DFT results

Ga2O3 (amorphous), Ga atom (bonded to 6 O; to 5 O without the defect; 1.68 Å from the defect) at an O vacancy (charge +2; the missing O was bonded to 3 Ga; nearest metals Ga at 1.7 Å, Ga at 2.0 Å, Ga at 2.0 Å, Ga at 3.0 Å and Ga at 3.5 Å) by LAK on r²SCAN geometries (remark: such values missed their lab check; a learned potential made the glass; includes a lasting rearrangement of the glass) -> quadrupole coupling C_Q of ⁷¹Ga -26.1 MHz
a-InGaZnO4 (cooling rate 3 K/ps), Ga atom (bonded to 4 O at 1.79 to 1.89 Å), no defects, quench #3 by r2SCAN (remark: such values missed their lab check; a learned potential made the glass) -> quadrupole coupling C_Q of ⁷¹Ga -21.0 MHz, field-gradient asymmetry η 0.52
amorphous InGaO_x (In/Ga = 2/1), Ga atom (bonded to 5 O at 1.83 to 2.09 Å), no defects, quench #1 by r2SCAN (remark: such values missed their lab check; a learned potential made the glass) -> quadrupole coupling C_Q of ⁷¹Ga -24.9 MHz, field-gradient asymmetry η 0.33
amorphous indium gallium zinc oxide with an atomic ratio of In:Ga:Zn = 2:3:1, Ga atom (bonded to 5 O; 2.69 Å from the defect) at interstitial H (charge -1; as H on metal; nearest metals Zn at 1.6 Å, Ga at 2.6 Å, Ga at 2.7 Å, Ga at 3.1 Å and Ga at 3.1 Å) by r2SCAN (remark: such values missed their lab check; a learned potential made the glass; usually not the lowest form at this charge) -> quadrupole coupling C_Q of ⁷¹Ga -17.4 MHz, field-gradient asymmetry η 0.46
amorphous indium gallium zinc oxide with an atomic ratio of In:Ga:Zn = 1:4:1, Ga atom (bonded to 4 O; 2.39 Å from the defect) at interstitial H (charge -1; as a hydroxyl; nearest metals Ga at 2.4 Å, In at 2.4 Å, Ga at 2.6 Å, Ga at 2.7 Å and Ga at 3.3 Å) by r2SCAN (remark: such values missed their lab check; a learned potential made the glass; metals trap two of the electrons, and in HSE06 such forms are almost never as stable as charge +1; includes a lasting rearrangement of the glass) -> quadrupole coupling C_Q of ⁷¹Ga -15.8 MHz, field-gradient asymmetry η 0.33
amorphous In-Ga-Zn oxide (In:Ga:Zn = 1:1:2), Ga atom (bonded to 4 O at 1.84 to 1.89 Å), defect-free, quenched sample 5 by LAK on r²SCAN geometries (remark: such values missed their lab check; a learned potential made the glass) -> quadrupole coupling C_Q of ⁷¹Ga -8.7 MHz
amorphous GaZnO_x (Ga/Zn = 1/5), Ga atom (bonded to 4 O at 1.83 to 1.89 Å) (the higher in coupling of 2 such), no defects, quench #2 by r2SCAN (remark: such values missed their lab check; a learned potential made the glass) -> quadrupole coupling C_Q of ⁷¹Ga 21.0 MHz, field-gradient asymmetry η 0.41
amorphous indium gallium zinc oxide with an atomic ratio of In:Ga:Zn = 2:2:1, Ga atom (bonded to 5 O at 1.86 to 2.11 Å), no defects, quench #3 by r2SCAN (remark: such values missed their lab check; a learned potential made the glass) -> quadrupole coupling C_Q of ⁷¹Ga 19.1 MHz, field-gradient asymmetry η 0.42
amorphous In-Ga-Zn oxide (In:Ga:Zn = 2:1:1), Ga atom (bonded to 4 O; 2.87 Å from the defect) at an O vacancy (charge +2; the missing O was bonded to 2 In and 1 Ga; nearest metals In at 2.2 Å, Ga at 2.9 Å, Zn at 3.2 Å, In at 3.4 Å and Ga at 3.8 Å) by r2SCAN (remark: such values missed their lab check; a learned potential made the glass) -> quadrupole coupling C_Q of ⁷¹Ga -16.1 MHz, field-gradient asymmetry η 0.17
amorphous InGaO_x (In/Ga = 1/1), Ga atom (bonded to 4 O at 1.80 to 1.89 Å), no defects, quench #3 by r2SCAN (remark: such values missed their lab check; a learned potential made the glass) -> quadrupole coupling C_Q of ⁷¹Ga -17.8 MHz, field-gradient asymmetry η 0.69
amorphous GaZnO_x (Ga/Zn = 1/2), Ga atom (neighbours O at 1.81, 1.84, 1.86 and 1.88 Å; nearest metal Zn at 2.79 Å; 2.88 Å from the defect) at an O vacancy (charge +2; the missing O was bonded to 2 Ga and 2 Zn; nearest metals Zn at 1.6 Å, Zn at 2.1 Å, Ga at 2.4 Å, Ga at 2.9 Å and Zn at 3.1 Å) by HSE06 on r²SCAN geometries (remark: such values missed their lab check; a learned potential made the glass; includes a lasting rearrangement of the glass) -> quadrupole coupling C_Q of ⁷¹Ga 15.5 MHz, field-gradient asymmetry η 0.69
amorphous indium gallium zinc oxide with an atomic ratio of In:Ga:Zn = 2:1:2, Ga atom (bonded to 5 O; 2.96 Å from the defect) at interstitial H (charge -1; as H on metal; nearest metals In at 1.8 Å, In at 2.0 Å, In at 3.0 Å, Ga at 3.0 Å and Zn at 3.2 Å) by r2SCAN (remark: such values missed their lab check; a learned potential made the glass; usually not the lowest form at this charge) -> quadrupole coupling C_Q of ⁷¹Ga 25.6 MHz, field-gradient asymmetry η 0.86
amorphous indium gallium zinc oxide with an atomic ratio of In:Ga:Zn = 1:3:6, Ga atom (bonded to 4 O at 1.80 to 1.87 Å) (the highest in coupling of 4 such), no defects, quench #3 by r²SCAN with semicore states (remark: such values missed their lab check; a learned potential made the glass) -> quadrupole coupling C_Q of ⁷¹Ga 21.3 MHz
amorphous InGaO_x (In/Ga = 1/5), Ga atom (bonded to 4 O at 1.85 to 1.89 Å) (the higher in coupling of 2 such), no defects, quench #2 by HSE06 on r²SCAN geometries (remark: such values missed their lab check; a learned potential made the glass) -> quadrupole coupling C_Q of ⁷¹Ga 21.5 MHz
amorphous InGaO_x (In/Ga = 1/2), Ga atom (bonded to 5 O at 1.86 to 2.03 Å), no defects, quench #2 by HSE06 on r²SCAN geometries (remark: such values missed their lab check; a learned potential made the glass) -> quadrupole coupling C_Q of ⁷¹Ga -8.2 MHz
amorphous indium gallium zinc oxide with an atomic ratio of In:Ga:Zn = 1:2:1, Ga atom (bonded to 5 O; to 6 O without the defect; 2.11 Å from the defect) at an O vacancy (charge +2; the missing O was bonded to 1 In and 2 Ga; nearest metals Ga at 2.1 Å, In at 2.4 Å, Ga at 2.5 Å, Ga at 3.2 Å and Ga at 3.4 Å) by HSE06 on r²SCAN geometries (remark: such values missed their lab check; a learned potential made the glass) -> quadrupole coupling C_Q of ⁷¹Ga -23.4 MHz
amorphous indium gallium zinc oxide with an atomic ratio of In:Ga:Zn = 3:1:2, Ga atom (bonded to 4 O at 1.81 to 1.91 Å), no defects, quench #7 by r2SCAN (remark: such values missed their lab check; a learned potential made the glass) -> quadrupole coupling C_Q of ⁷¹Ga 24.6 MHz, field-gradient asymmetry η 0.31
amorphous indium gallium zinc oxide with an atomic ratio of In:Ga:Zn = 1:3:2, Ga atom (bonded to 5 O; 2.55 Å from the defect) at interstitial H (charge -1; as a hydroxyl; nearest metals Zn at 2.4 Å, Zn at 2.5 Å, Ga at 2.5 Å, Zn at 2.8 Å and In at 3.1 Å) by LAK on r²SCAN geometries (remark: such values missed their lab check; a learned potential made the glass; metals trap two of the electrons, and in HSE06 such forms are almost never as stable as charge +1; includes a lasting rearrangement of the glass) -> quadrupole coupling C_Q of ⁷¹Ga 14.4 MHz